DFT results

According to transition-state theory on ωB97M-V//r²SCAN+rVV10, the reaction [C2H3O2]* + Ti(NMe2)4 → NMe2* + [C2H3O2]Ti(NMe2)3 (Ti(NMe2)4 = tetrakis(dimethylamido)titanium) at a full inhibitor layer of acetic acid (bound by AcOH + NH2* → C2H3O2* + NH3; 4.3 per nm²) on amorphous Si₃N₄ film surface with NH₂ and NH site densities of 4.3 and 4.3 nm⁻², respectively (10 Pa gas pressure, 1.16 nm² cell) (remark: not checked against measurements; its edge-sharing tetrahedra may be unusually reactive; one patch of a glass that a learned potential made; the slab has a lower form; with estimated vibrations) has a log₁₀ of the net reaction rate per surface site (s⁻¹) at 150 °C, side reactions ignored of -27.1, a log₁₀ of the net reaction rate per surface site (s⁻¹) at 250 °C, side reactions ignored of -22.8 and a log₁₀ of the net reaction rate per surface site (s⁻¹) at 350 °C, side reactions ignored of -19.9.
According to HSE06-D3(BJ)//r²SCAN+rVV10 with a CCSD(T) cluster correction, the etch step (*Si)Si(OH)3 + H2O(g) → *SiH + Si(OH)4(g) (H2O breaking the last Si-Si back bond; once the site has reacted with 2 H2O) on (100)-oriented Si₀.₅Ge₀.₅ with a 2×1 surface whose dimer atoms each carry one H (at the Si initially coordinated to three O (1.63, 1.64, 1.65 Å) and one Si (2.36 Å), cleavage of its 2.36 Å bond, 1.22 nm² surface cell) (remark: r2SCAN+rVV10 missed its lab check on barriers; may include the relief of strain in an etched pit; one random arrangement of the alloy) has a backward activation energy Ea,b (adsorbed products as reference) of 2.77 eV.
According to DFT (LDA), a NaCl-type MgO–BeO superlattice with (110) orientation (period of 2 + 1 cation planes, relaxed to zero stress, P21/m symmetry, axes apc ≤ bpc) (remark: the same calculation in r2SCAN+rVV10 missed its lab check) has an a-axis soft-mode frequency of 411 cm⁻¹, a soft-mode frequency along the b axis of 411 cm⁻¹, a soft phonon frequency for polarization along c of 300 cm⁻¹, a relative contribution of the soft mode to the lattice dielectric constant along a of 0.28, a Δε_soft/ε_ion along b of 0.28 and a soft-mode share of the c-axis lattice permittivity of 0.14.
At the rev-vdW-DF2 level, the band of the antisymmetric deformation of CH3 bonded to O (2 modes per cell) at the reacting site after the step O-H* + Si(nPr)(OMe)3 → O-Si(nPr)(OMe)2* + MeOH on (101) surface of α-cristobalite SiO₂ with 4.9 Q³ silanols/nm² (slab model with a cell area of 1.6 nm²) (remark: not checked against measurements; the product may have lower forms) shows an IR intensity per cell with the field normal to the surface of 2.2 km/mol.
According to TASK, interstitial H near the interface of amorphous Al2O3 on amorphous InGa3Zn2O8 (0.6 Å into the amorphous InGa3Zn2O8 from interface 1, bonded to 1 O at charge +1, bonded to 1 Zn at charge -1) (remark: one site in one model; one charge is only metastable; the same calculation in HSE06 missed its lab check) has a Fermi level above the amorphous InGa₃Zn₂O₈ VBM at which charge states +1 and 0 have equal formation energy of 4.44 eV.
According to DD-RSH-CAM + a hydrogenic model with r²SCAN's band mass, Cl_O in corundum-type gallium oxide (remark: the host's gap may be too wide; this method missed its lab check) has a (+/0) CTL above the VBM of 5.89 eV and a (+/0) CTL below the CBM of 0.02 eV.
According to r²SCAN+rVV10//rev-vdW-DF2, surface-bound SiI₃ on silicon-terminated TaSi₂(10-12) (remark: the same calculation in rev-vdW-DF2 missed its lab check; some starts fell apart, so it may be short-lived) has an E_form (ref. HI(g), SiH₄(g), H₂(g)) of -3.53 eV.
According to transition-state theory on rev-vdW-DF2//r²SCAN+rVV10, the reaction MoOF4 → MoOF3* + F* at a full inhibitor layer of (dimethylamino)trimethylsilane (bound by SiMe3(NMe2) → SiC5H14N* + ½ H2; 2.0 per nm²), less one molecule per cell, on Mo(110) (clean surface) (10 Pa gas pressure, 1.54 nm² cell) (remark: not checked against measurements; an upper limit; its electronic state is in doubt; with estimated vibrations) has a log₁₀ of the net reaction rate per surface site (s⁻¹) at 250 °C, side reactions ignored of 4.2, a log₁₀ of the net reaction rate per surface site (s⁻¹) at 400 °C, side reactions ignored of 4.2 and a log₁₀ of the net reaction rate per surface site (s⁻¹) at 550 °C, side reactions ignored of 4.1.
At the DFT-r2SCAN level, interstitial O in amorphous In-Zn-O with an In/Zn atomic ratio of 1/2 (charge -2, as an oxide ion, with O bonded to In at 2.10 Å, In at 2.15 Å, In at 2.21 Å) (remark: a learned potential made the glass) shows a highest harmonic vibrational frequency of the defect atoms (host fixed) of 522 cm⁻¹ and a net atomic charge of that O from Bader analysis of -1.29 e.
According to DFT-r2SCAN, an In atom (bonded to 6 O; 2.70 Å from the defect) at interstitial H (charge +1; as a hydroxyl; nearest metals Zn at 2.4 Å, Zn at 2.6 Å, In at 2.7 Å, In at 2.7 Å and In at 2.8 Å) in amorphous In-Ga-Zn oxide (In:Ga:Zn = 2:2:1) (remark: such values missed their lab check, which had only other elements; a learned potential made the glass) has a ¹¹⁵In C_Q of -151 MHz and an asymmetry parameter η of the electric field gradient tensor of 0.52.
At the r²SCAN+rVV10 level, a shorted capacitor of polar (Pca21) Hf0.5Zr0.5O2 (001) between W(001) electrodes (8 cation planes thick, ordered alloy, bcc W strained to fit the film, abrupt single-domain model, polarization counted from cubic fluorite, at the interface that the polarization points toward) (remark: not checked against measurements; the electrode is strained by up to 5.2%) shows a number of contacts per unit area between film Hf and electrode W atoms of 15.1 per nm², a minimum distance between Hf in the film and W in the electrode of 2.93 angstrom and an average Hf(film)–W(electrode) bond length of 3.35 angstrom.
At the PBEsol at r²SCAN's lattice level, a vacancy of In next to interstitial H in InGaZnO4 in P2/m (Ga and Zn ordered in rows, charge -2, Cs symmetry, local vibrational mode: the 3rd highest of 3, a bend or wag of H across its bond to O) shows a vibrational frequency in the harmonic approximation of 793 cm⁻¹.
At the r²SCAN molecular dynamics level, one impact of a neutral 14.3 eV Xe atom on adsorbate-free Pt(111) (45° off-normal incidence, aimed along a line 0.70 Å from one top-layer Pt atom and 1.57 Å from another, substrate temperature 0 K, depths relative to the highest substrate atom, negative above it) (remark: one trajectory, not a mean) shows a change in potential energy ΔU at t = 90.5 fs of 6.99 eV, a change in potential energy ΔU at t = 94.6 fs of 7.42 eV, a change in potential energy ΔU at t = 141.6 fs of 4.70 eV, a change in potential energy ΔU at t = 187.1 fs of 5.28 eV, a change in potential energy ΔU at t = 209.8 fs of 5.07 eV and a change in potential energy ΔU at t = 255.5 fs of 5.15 eV.
According to HSE06 ΔSCF on r²SCAN geometries, F on O's site next to Sn on Hf's site in monoclinic HfO2 in P21/c (charge -1, on the O site with 3 Hf at 2.04 to 2.14 Å, atom: Hf with 6 O at 2.04 to 2.22 Å and 1 F at 2.19 Å, 2.2 Å from the defect) (remark: such values missed their lab check, which had only other elements; the frozen core may make Hf's shifts 10 to 20% too large) has a change in hafnium 4f binding energy from its perfect-crystal value of -0.05 eV.
According to DFT-PBEsol, Ir_Zr in rock-salt zirconium nitride (remark: not checked against measurements) has a triply degenerate eigenvalue of the elastic dipole tensor (> 0 for dilatation of the crystal) of -5.1 eV.
According to r²SCAN ΔSCF on r²SCAN+rVV10 geometries, a C atom (in C4F6, which has no bond to the surface; bonded to 2 F and 2 C; one of 2 alike) of reacted octafluorocyclobutane (split into C4F6 (with no bond to the surface) and 2 × F (on Si)) on pristine NiSi(010) in the Pnma setting with b as the smallest lattice parameter (adsorption density 0.89 nm⁻²) (remark: not checked against measurements; the thin slab distorts; the surface is metastable, as it has a lower form; other products may be lower) has an initial-state part of the C 1s shift (relative to C bonded to 2 F and 2 C in gaseous C4F8, after adding the adsorbate-free surface's work function) of -0.12 eV.